DFT results

compound  space group  case  method  remark  electron affinity [eV]
HfZrO4  P-421m  (001) surface, 6.4 Å film  r²SCAN  -  2.0
MoSeTe  R3m, no. 160  two-dimensional structure, layer count 2  PBE+D3(BJ)  doubtful  4.6